Calculated properties

ZnMg4Se5 [R3m, no. 160] / r2SCAN+rVV10 / flatness of the equilibrium shape: 1
Li2GeS3 [Cmc21, no. 36] / r2SCAN / flatness of the equilibrium shape: 1.241 / share of the equilibrium shape on its main form of face: 35 % / mean surface energy of the equilibrium shape: 0.38 J/m² / formation energy of a 5 nm particle: -0.964 eV per atom
MgCu2SiSe4 [Pmn21, no. 31] / r2SCAN+rVV10 / flatness of the equilibrium shape: 1.44 / share of the equilibrium shape on its main form of face: 36 % / mean surface energy of the equilibrium shape: 0.463 J/m²
ZnMg2Se2S [Cmc21, no. 36] / r2SCAN+rVV10 / flatness of the equilibrium shape: 1.038 / share of the equilibrium shape on its main form of face: 23 % / mean surface energy of the equilibrium shape: 0.66 J/m² / formation energy of a 5 nm particle: -1.161 eV per atom
CdSiN2 [Pna21, no. 33] / r2SCAN+rVV10 / flatness of the equilibrium shape: 1.061 / mean surface energy of the equilibrium shape: 2.27 J/m²
Ag2HgGeTe2Se2 [C2] / r2SCAN+rVV10 / flatness of the equilibrium shape: 1.167 / mean surface energy of the equilibrium shape: 0.38 J/m²
AlZnAsSe [R3m, no. 160] / r2SCAN+rVV10 / flatness of the equilibrium shape: 1 / mean surface energy of the equilibrium shape: 0.78 J/m² / sphericity of the equilibrium shape: 0.905
CrBa3O6 [Cmc21, no. 36] / r2SCAN / flatness of the equilibrium shape: 1.14 / share of the equilibrium shape on its main form of face: 58 % / mean surface energy of the equilibrium shape: 0.32 J/m²
Mg2HgS3 [Fdd2] / r2SCAN+rVV10 / flatness of the equilibrium shape: 1.07
Nb4Bi4PbBaO18 [Amm2, no. 38] / r2SCAN / flatness of the equilibrium shape: 1.02
Ag2GeSe2S [Cmc21, no. 36] / r2SCAN+rVV10 / flatness of the equilibrium shape: 1.42 / share of the equilibrium shape on its main form of face: 38 % / mean surface energy of the equilibrium shape: 0.345 J/m² / formation energy of a 5 nm particle: -0.154 eV per atom
beta-GaAgO2 / r2SCAN / flatness of the equilibrium shape: 1.07 / mean surface energy of the equilibrium shape: 1.029 J/m²
Cd3In2Te6 [R3] / r2SCAN+rVV10 / flatness of the equilibrium shape: 1 / mean surface energy of the equilibrium shape: 0.44 J/m²
PtTl3 [P6322] / r2SCAN (remark: with most of the surface rearranged) / flatness of the equilibrium shape: 1 / share of the equilibrium shape on {0001}: 0.0 %
Zn2MgS3 [Cmc21, no. 36] / r2SCAN+rVV10 / flatness of the equilibrium shape: 1.05 / mean surface energy of the equilibrium shape: 0.74 J/m² / formation energy of a 5 nm particle: -1.063 eV per atom
ThP2N4 [C2, no. 5] / r2SCAN (remark: with most of the surface rearranged) / flatness of the equilibrium shape: 1.103 / mean surface energy of the equilibrium shape: 1.01 J/m²
ZnHgS2 [R3m, no. 160] / r2SCAN+rVV10 / flatness of the equilibrium shape: 1 / mean surface energy of the equilibrium shape: 0.46 J/m²
Bi6TiO8(PO4)2 [C2] / r2SCAN+rVV10 / flatness of the equilibrium shape: 1.059 / share of the equilibrium shape on its main form of face: 22 % / mean surface energy of the equilibrium shape: 0.86 J/m²
Zn4CdS5 [P3m1, no. 156] / r2SCAN+rVV10 / flatness of the equilibrium shape: 1
W3Ba5Li2O15 [P63mc, no. 186] / r2SCAN+rVV10 (remark: with most of the surface rearranged) / flatness of the equilibrium shape: 1.091 / share of the equilibrium shape on its main form of face: 38 % / mean surface energy of the equilibrium shape: 0.85 J/m² / formation energy of a 5 nm particle: -2.818 eV per atom / sphericity of the equilibrium shape: 0.86
Tl3NbO4 [Imm2] / r2SCAN / flatness of the equilibrium shape: 1.076 / mean surface energy of the equilibrium shape: 0.27 J/m²
Bi6IrO12 [R-3] / r2SCAN / flatness of the equilibrium shape: 1 / share of the equilibrium shape on its main form of face: 74 % / formation energy of a 5 nm particle: -1.130 eV per atom
Nb2Te3 [C2/m, no. 12] / r2SCAN / flatness of the equilibrium shape: 8.447
Cu2SiSe2S [Cmc21, no. 36] / r2SCAN+rVV10 / flatness of the equilibrium shape: 1.46 / share of the equilibrium shape on its main form of face: 32 % / mean surface energy of the equilibrium shape: 0.456 J/m² / formation energy of a 5 nm particle: -0.323 eV per atom